Calculated properties

## β-trisilicon tetranitride (space group P63/m), O(N)-C(Si) complex, charge -2, spin 1/2, on the N site with 3 Si at a mean 1.74 Å, about C1 symmetry, nucleus: Si with 4 N at 1.71 to 1.74 Å, 2.51 Å from the atom with the most spin
r2SCAN on HSE06 geometries results
net spin on the atom (in its Voronoi cell): 0.023 electrons